crystal & system & method & remark & result \\
\hline
amorphous InGaZnO4 of low density (4.75 g/cm³) & Zn atom (bonded to 5 O; 3.71 Å from the defect) at an O vacancy (charge 0; the missing O was bonded to 1 In and 2 Ga; nearest metals In at 1.6 Å, Ga at 1.6 Å, Ga at 2.5 Å, Ga at 3.3 Å and Ga at 3.6 Å) & HSE06 on r²SCAN geometries & such values missed their lab check; a learned potential made the glass; includes a lasting rearrangement of the glass & C_Q(⁶⁷Zn) 25.1 MHz \\
OH-terminated amorphous SiO2 (4.1 OH/nm²) & reaction O-H* + O-SiH(NMe2)2* → (O)2SiH(NMe2)* + HNMe2 (later ligand exchange; following O-H* + SiH(NMe2)3 → O-SiH(NMe2)2* + HNMe2; the grafted Si is bonded to one O of the surface), in-plane supercell area 1.45 nm² & ωB97M-V//r²SCAN+rVV10 with a CCSD(T) cluster correction & not checked against measurements; one patch of a glass that a learned potential made & reaction energy ΔE_r to the isolated products 0.24 eV; surface reaction energy excluding product desorption -0.17 eV; energy cost of desorbing the gaseous product from the surface 0.41 eV \\